HSE run on AlCuCoRu in No. 99 finished: N(E) within ~0.4 eV of E_F = 0.400 states/eV per atom, spin polarization ratio near the Fermi energy = -40.19 %, largest local magnetic moment (spin contribution) = 1.864 μB